First-principles data

LuMoC2 (space group P6_3/mmc) | DFT (r2SCAN) | D_calc 10.30 g/cm³ | E_hull (compound itself excluded from the hull) 67 meV per atom | atomisation energy per atom 6.64 eV/atom | density of states at the Fermi energy 0.48 per eV per atom
Sr3Cu4O8 (space group P2_1/c) | r²SCAN+U | D_calc 5.21 g/cm³ | E_hull (compound itself excluded from the hull) -17 meV per atom
HfCdZn4 (space group F-43m), no spin | DFT (r2SCAN) | D_calc 9.42 g/cm³ | atomisation energy per atom 2.23 eV/atom | density of states at the Fermi energy 0.391 per eV per atom
Ir2B (space group P4_2/mnm) | DFT (r2SCAN) | D_calc 17.52 g/cm³ | E_hull (compound itself excluded from the hull) 337 meV per atom | atomisation energy per atom 6.68 eV/atom | density of states at the Fermi energy 0.80 per eV per atom
Zr2OsIrSb2 (space group P-4m2) | DFT (r2SCAN) | D_calc 10.53 g/cm³ | E_hull (compound itself excluded from the hull) 36 meV per atom | atomisation energy per atom 6.08 eV/atom | density of states at the Fermi energy 0.92 per eV per atom
Ge3Te2Cl6 (space group P-3) | DFT (PBEsol) | D_calc 3.11 g/cm³ | E_hull (compound itself excluded from the hull) 51 meV per atom | density of states at the Fermi energy 0.15 per eV per atom
B1 VC | DFT (r2SCAN) | D_calc 5.87 g/cm³ | atomisation energy per atom 6.68 eV/atom | density of states at the Fermi energy 0.537 per eV per atom [observed: density 5.77 g/cm³ (face-centred cubic), cohesive energy 6.9 eV per atom (cubic, atomization energy from thermochemical data at 298 K)]
Eu2SiO4 (space group P21/c) | DFT (r2SCAN) | D_calc 6.80 g/cm³ | E_hull (compound itself excluded from the hull) -53 meV per atom | atomisation energy per atom 6.14 eV/atom [observed: density 6.67 g/cm³ (monoclinic, single crystal, 293 K)]
Ga12O17F (space group Cm) | DFT (r2SCAN) | D_calc 5.80 g/cm³ | atomisation energy per atom 4.82 eV/atom | density of states at the Fermi energy 0.037 per eV per atom
Re5Al3 (space group P4/mmm) | DFT (r2SCAN) | D_calc 14.76 g/cm³ | E_hull (compound itself excluded from the hull) 113 meV per atom | atomisation energy per atom 6.27 eV/atom | density of states at the Fermi energy 0.71 per eV per atom
Sr3AuSi5 (space group P-62m) | DFT (r2SCAN) | D_calc 4.78 g/cm³ | E_hull (compound itself excluded from the hull) 25 meV per atom | atomisation energy per atom 4.15 eV/atom | density of states at the Fermi energy 0.30 per eV per atom
Pa2Fe3Co (space group Pmna) | DFT (r2SCAN) | D_calc 12.47 g/cm³ | E_hull (compound itself excluded from the hull) 48 meV per atom | atomisation energy per atom 5.29 eV/atom | density of states at the Fermi energy 0.99 per eV per atom
Mg3As2 (space group Ia-3) | r²SCAN+rVV10 | D_calc 3.16 g/cm³ | E_hull (compound itself excluded from the hull) -205 meV per atom | atomisation energy per atom 3.09 eV/atom [observed: density 3.148 g/cm³ (Mn2O3 type)]
NiO2 (space group C2/m) | DFT (r2SCAN) | D_calc 5.50 g/cm³ | atomisation energy per atom 4.29 eV/atom
Ba3Ir2O9 (space group R3m) | DFT (r2SCAN) | D_calc 7.45 g/cm³ | E_hull (compound itself excluded from the hull) 16 meV per atom | atomisation energy per atom 5.18 eV/atom
K2GeH2 (space group P-1) | DFT (r2SCAN) | D_calc 1.60 g/cm³ | E_hull (compound itself excluded from the hull) 127 meV per atom | atomisation energy per atom 2.18 eV/atom | density of states at the Fermi energy 0.17 per eV per atom
GaAl(H2S)BrCl5·H2O (space group P2_1) | r²SCAN+rVV10 | D_calc 2.30 g/cm³ | E_hull (compound itself excluded from the hull) -2 meV per atom | atomisation energy per atom 3.34 eV/atom
LaZn2Al2 (space group I4/mmm) | DFT (r2SCAN) | D_calc 5.44 g/cm³ | E_hull (compound itself excluded from the hull) -36 meV per atom | atomisation energy per atom 3.32 eV/atom | density of states at the Fermi energy 0.30 per eV per atom
TiNb4N14 (space group Cmmm) | DFT (r2SCAN) | D_calc 4.17 g/cm³ | atomisation energy per atom 5.81 eV/atom | density of states at the Fermi energy 0.493 per eV per atom
Cs2BaIr (space group Cmcm) | optB86b-vdW | D_calc 5.13 g/cm³ | E_hull (compound itself excluded from the hull) 390 meV per atom | density of states at the Fermi energy 0.59 per eV per atom
MgTe (space group Pnnm) | r²SCAN+rVV10 | D_calc 3.74 g/cm³ | atomisation energy per atom 3.15 eV/atom [observed: MgTe (phase not stated): cohesive energy 2.86 eV per atom (heats of formation); MgTe (wurtzite, P63mc): density 3.85 g/cm³]
BaZnO2 (space group P3_121) | DFT (r2SCAN) | D_calc 5.80 g/cm³ | E_hull (compound itself excluded from the hull) -11 meV per atom | atomisation energy per atom 4.56 eV/atom
Pd3B (space group Pnma) | DFT (r2SCAN) | D_calc 10.78 g/cm³ | E_hull (compound itself excluded from the hull) -8 meV per atom | atomisation energy per atom 4.89 eV/atom | density of states at the Fermi energy 0.36 per eV per atom [observed: density 10.925 g/cm³ (X-ray)]
Ta4C3SCl (space group R3m) | DFT (PBEsol) | D_calc 11.15 g/cm³ | E_hull (compound itself excluded from the hull) 35 meV per atom | density of states at the Fermi energy 0.37 per eV per atom
YZr3Mn4Fe16 (space group P-43m) | DFT (r2SCAN) | D_calc 7.24 g/cm³ | E_hull (compound itself excluded from the hull) 46 meV per atom | atomisation energy per atom 4.59 eV/atom | density of states at the Fermi energy 0.87 per eV per atom
ZnBeSeS (space group R3m) | r²SCAN+rVV10 | D_calc 4.23 g/cm³ | E_hull (compound itself excluded from the hull) 64 meV per atom | atomisation energy per atom 3.81 eV/atom
In4Sn (space group I4/m) | r²SCAN+rVV10 | D_calc 7.39 g/cm³ | atomisation energy per atom 2.77 eV/atom | density of states at the Fermi energy 0.45 per eV per atom
Cs2Sn2O3 (space group I2_13) | r²SCAN+rVV10 | D_calc 5.18 g/cm³ | E_hull (compound itself excluded from the hull) -47 meV per atom | atomisation energy per atom 4.06 eV/atom [observed: Cs2Sn2O3 (orthorhombic, Pnma): density 4.84 g/cm³]
La3VO6 (space group Cmc2_1) | r²SCAN+U | D_calc 5.85 g/cm³ | E_hull (compound itself excluded from the hull) 64 meV per atom
Y3Ni2Be2Si4 (space group Immm) | DFT (r2SCAN) | D_calc 4.80 g/cm³ | E_hull (compound itself excluded from the hull) 26 meV per atom | atomisation energy per atom 5.12 eV/atom | density of states at the Fermi energy 0.43 per eV per atom
MgSi3C2N2 (space group Pmn21) | DFT (r2SCAN) | D_calc 3.20 g/cm³ | E_hull (compound itself excluded from the hull) 118 meV per atom | atomisation energy per atom 5.78 eV/atom
CrFeB8 (space group P21/c) | DFT (r2SCAN) | D_calc 4.42 g/cm³ | atomisation energy per atom 5.92 eV/atom | density of states at the Fermi energy 0.111 per eV per atom